Simulation summary

formula	symmetry	case	functional	remark	result	measured
ordered Hf0.25Ti0.75C	Pmmm, no. 47	-	PET-MAD-S 1.6 (machine-learned potential)	-	lowest optical phonon at the zone centre (negative if imaginary) -306.4 cm⁻¹	-
LaLuO3	P3m1, no. 156	uniaxial strain ε = +1.5% along [11-20]	DFT (r2SCAN)	-	hole mass (harmonic mean over directions) 1.241 m_e; energy relative to the unstrained cell 0.024 meV/atom; uniaxial stress, positive in tension 0.148 GPa	-
ZrTi6Sn4	R-3m, no. 166	-	PET-MAD-S 1.6 (machine-learned potential)	-	lowest optical phonon at the zone centre (negative if imaginary) 66.67 cm⁻¹	-
Li8Sn	I4/mmm, no. 139	-	OFR2	doubtful: the cell isn't fully relaxed	density of states within about 0.2 eV of the Fermi level 0.358 states/eV per atom	-
Lu2Cu2SrPbTe6	Amm2, no. 38	-	DFT (PBEsol)	doubtful	mean electronic relative permittivity 13.24; long-wavelength refractive index (mean over directions) 3.639	-
Na2HI	P4/mmm	-	DFT-LDA	-	onset of strong absorption (10 per μm) 3.226 eV; reflectance at 589 nm 12.44 %; refractive index at 589 nm 2.090; extinction coefficient at 589 nm 0.000; refractive index at 193 nm 2.125; extinction coefficient at 193 nm 0.823	-
TaCoNi2	P4/mmm, no. 123	-	OFR2	-	formation energy -0.31 eV/atom	-
Ti3Fe4Ga	P4/mmm, no. 123	under biaxial strain of +3% in the (001) plane	DFT (r2SCAN)	-	volume 12.9 Å³/atom	-
cubic PbZrO3	Pm-3m	-	TPSS	-	median energy of the optical transitions 5.864 eV	-
Nb2Co3Pb	P6_3/mmc, no. 194	-	DFT (PBE)	-	formation energy 0.17 eV/atom	-
BiF3	P6_3/mmc, no. 194	-	HSE03	-	onset of strong absorption (10 per μm) 6.527 eV; reflectance at 589 nm 9.376 %; refractive index at 589 nm 1.883; extinction coefficient at 589 nm 0.000; refractive index at 193 nm 2.809; extinction coefficient at 193 nm 0.026	BiF3 (phase not stated): refractive index 1.64 (at 10000 nm)
Fe2Ni3Ge	P-3m1	-	DFT (PBEsol)	-	formation energy -0.11 eV/atom	-